Simulation summary

[r²SCAN] GdIr2B2 in Fddd: modulus of rigidity = 53 GPa, Young's modulus = 145 GPa
[r²SCAN+rVV10] Na5PS4F2 in Amm2: modulus of rigidity = 15 GPa, Young's modulus = 39 GPa
[PBEsol] ScHf4N5 in R-3m: modulus of rigidity = 171 GPa, Young's modulus = 423 GPa
[r²SCAN] Cd3In2Se6 in R3: modulus of rigidity = 14 GPa, Young's modulus = 37 GPa